Computed values

r2SCAN + T-matrix and Boltzmann transport gives Mn on C's site in 4H-SiC (P63mc) (4H polytype, quasi-cubic (k) C site, charge +2, 3 unpaired electrons, Mn relaxed off the site, like an interstitial beside a vacancy, no free-carrier scattering, 1e20 defects/cm³) (remark: this method missed its lab check on dopants that give free carriers; the defect's scattering is probably a little low; leaves out scattering by the defect's spin or reorientation) a mean phonon-defect scattering rate from the force-constant change alone (2 THz) of 0.52 ns⁻¹, a mean phonon-defect scattering rate from the force-constant change alone (3 THz) of 3.9 ns⁻¹, a mean phonon-defect scattering rate from the force-constant change alone (4 THz) of 28 ns⁻¹, a mean phonon-defect scattering rate from the force-constant change alone (6 THz) of 110 ns⁻¹, a mean phonon-defect scattering rate from the force-constant change alone (8 THz) of 180 ns⁻¹ and a mean phonon-defect scattering rate from the force-constant change alone (12 THz) of 160 ns⁻¹.
r2SCAN + T-matrix and Boltzmann transport predicts that Y on In's site in bixbyite In2O3 (Ia-3) (C2-symmetric In site, neutral, 1e20 defects/cm³) (remark: this method missed its lab check) has a mean phonon-defect scattering rate from the force-constant change alone (0.5 THz) of 0.0028 ns⁻¹, a mean phonon-defect scattering rate from the force-constant change alone (1 THz) of 0.043 ns⁻¹, a mean phonon-defect scattering rate from the force-constant change alone (1.5 THz) of 0.23 ns⁻¹, a mean phonon-defect scattering rate from the force-constant change alone (2 THz) of 0.90 ns⁻¹, a mean phonon-defect scattering rate from the force-constant change alone (3 THz) of 5.6 ns⁻¹ and a mean phonon-defect scattering rate from the force-constant change alone (4 THz) of 5.4 ns⁻¹.
HSE06 (partly with r2SCAN force constants) + T-matrix and Boltzmann transport gives Au on In's site in ZnInGaO4 (R3m) (ordered model, charge +2, no free-carrier scattering, 1e20 defects/cm³) (remark: the same calculation in r2SCAN missed its lab check on dopants that give free carriers; the defect's scattering is probably a little low; the change in the bonds probably reaches beyond the atoms calculated; the real, disordered material conducts heat much less well) a mean phonon-defect scattering rate from the force-constant change alone (0.5 THz) of 0.022 ns⁻¹, a mean phonon-defect scattering rate from the force-constant change alone (1 THz) of 0.32 ns⁻¹, a mean phonon-defect scattering rate from the force-constant change alone (1.5 THz) of 1.8 ns⁻¹, a mean phonon-defect scattering rate from the force-constant change alone (2 THz) of 9.1 ns⁻¹, a mean phonon-defect scattering rate from the force-constant change alone (3 THz) of 57 ns⁻¹ and a mean phonon-defect scattering rate from the force-constant change alone (4 THz) of 95 ns⁻¹.
HSE06 (partly with r2SCAN force constants) + T-matrix and Boltzmann transport gives Pt on Sn's site in rutile SnO2 (P42/mnm) (neutral, 1e20 defects/cm³) (remark: the same calculation in r2SCAN missed its lab check) a mean phonon-defect scattering rate from the force-constant change alone (1.5 THz) of 0.25 ns⁻¹, a mean phonon-defect scattering rate from the force-constant change alone (2 THz) of 0.87 ns⁻¹, a mean phonon-defect scattering rate from the force-constant change alone (3 THz) of 9.6 ns⁻¹, a mean phonon-defect scattering rate from the force-constant change alone (4 THz) of 30 ns⁻¹, a mean phonon-defect scattering rate from the force-constant change alone (6 THz) of 34 ns⁻¹ and a mean phonon-defect scattering rate from the force-constant change alone (8 THz) of 59 ns⁻¹.